Q: What does DFT (PBEsol) give for Na4Cl3Br (P4/mmm, #123)?
A: The direction-averaged hole mass mh (harmonic mean) is 0.861 m_e.

Q: What does r2SCAN+rVV10 give for YScAl2N4 (Pmm2, #25) (-4.5% strain applied along the [100] axis)?
A: The direction-averaged hole mass mh (harmonic mean) is 0.421 m_e.

Q: What does DFT (PBEsol) give for LaScS3 (Pnma, #62) (under biaxial strain of -2.25% in the (010) plane, other dimensions fixed)?
A: The direction-averaged hole mass mh (harmonic mean) is 0.440 m_e, the energy relative to the unstrained structure is 14.14 meV per atom and the half-trace of the in-plane stress tensor (compression negative) is -4.666 GPa.

Q: What does DFT (PBE) give for Ga8P7Sb (Cm) (remark: doubtful: the gap is so narrow that the bands may be inverted)?
A: The direction-averaged hole mass mh (harmonic mean) is 0.204 m_e.

Q: What does rev-vdW-DF2 give for Ge4SSe2Te (Pm, #6)?
A: The direction-averaged hole mass mh (harmonic mean) is 0.518 m_e.

Task: estimate the DFT (PBEsol) result for corundum-type Rh2O3 (-0.8% isotropic strain within the (0001) plane).
Answer: direction-averaged hole mass mh (harmonic mean) 2.339 m_e

Q: What does PBEsol+D3 give for CaZn2S2Te (Imm2, #44)?
A: The direction-averaged hole mass mh (harmonic mean) is 0.840 m_e.

Task: estimate the DFT (PBE) result for SnHf3O8 (Immm, #71).
Answer: direction-averaged hole mass mh (harmonic mean) 1.885 m_e

Task: estimate the DFT (LDA) result for LaYO3 (P3m1, #156) (remark: doubtful).
Answer: direction-averaged hole mass mh (harmonic mean) 1.132 m_e

Q: What does PBE+SOC give for a 2D sheet of MoO3 (ε_biax = -1.5% in plane)?
A: The direction-averaged hole mass mh (harmonic mean) is 1.169 m_e.

Task: estimate the DFT (PBE) result for Tl6TeO6 (R-3) (+0.75% uniaxial strain along [1-100]) (remark: doubtful).
Answer: direction-averaged hole mass mh (harmonic mean) 0.980 m_e

Task: estimate the DFT (PBEsol) result for NaLaHf2O6 (Amm2, #38).
Answer: direction-averaged hole mass mh (harmonic mean) 1.387 m_e

Task: estimate the DFT (r2SCAN) result for ZrTiO4 (P2_1/m, #11) (remark: doubtful: the cell's symmetry or starting geometry may have kept it from a lower structure).
Answer: direction-averaged hole mass mh (harmonic mean) 2.138 m_e

Q: What does DFT (PBEsol) give for Sc2InN3 (P-3m1, #164) ([0001]–[1-100] shear strain: +2.4%)?
A: The direction-averaged hole mass mh (harmonic mean) is 0.407 m_e.

Q: What does optB88-vdW give for CaPbTe2 (P4/mmm, #123) (+1.6% isotropic strain within the (001) plane)?
A: The direction-averaged hole mass mh (harmonic mean) is 0.187 m_e, the energy relative to the unstrained structure is 5.358 meV per atom and the half-trace of the in-plane stress tensor (compression negative) is 1.491 GPa.

Task: estimate the DFT (PBEsol) result for Ca2ZrTiO6 (Pmm2, #25) (remark: doubtful).
Answer: direction-averaged hole mass mh (harmonic mean) 1.633 m_e

Q: What does DFT (PBE) give for LiZnPO4 (I-4, #82) (+2% strain applied along the [001] axis)?
A: The direction-averaged hole mass mh (harmonic mean) is 2.748 m_e.

Task: estimate the DFT (PBE) result for CdHgZn2Se4 (P3m1, #156) (same cell size and shape as CdHgZn2S4).
Answer: direction-averaged hole mass mh (harmonic mean) 0.185 m_e

Q: What does DFT (PBE) give for Li2Cu2NCl (Immm, #71) (under biaxial strain of +1.5% in the (010) plane, other dimensions fixed) (remark: doubtful)?
A: The direction-averaged hole mass mh (harmonic mean) is 1.410 m_e.

Q: What does DFT (PBE) give for ZnSnO3 (C2/m, #12) (remark: doubtful)?
A: The direction-averaged hole mass mh (harmonic mean) is 2.882 m_e.

Q: What does r2SCAN+rVV10 give for β-SiBr4 (+1.5% strain applied along the [001] axis)?
A: The direction-averaged hole mass mh (harmonic mean) is 2.312 m_e.

Q: What does PBE+D3(BJ) give for ZrSnS2Se2 (P3m1, #156) (+1% strain applied along the [1-100] axis) (remark: doubtful)?
A: The direction-averaged hole mass mh (harmonic mean) is 0.312 m_e.

Task: estimate the DFT (LDA) result for Ga6AlP2As5 (R3m, #160) (-2% strain applied along the [0001] axis).
Answer: direction-averaged hole mass mh (harmonic mean) 0.135 m_e

Task: estimate the GLLB-SC result for PbCd5S2Se4 (Cm, #8) (+1.5% strain applied along the [010] axis) (remark: doubtful).
Answer: direction-averaged hole mass mh (harmonic mean) 1.043 m_e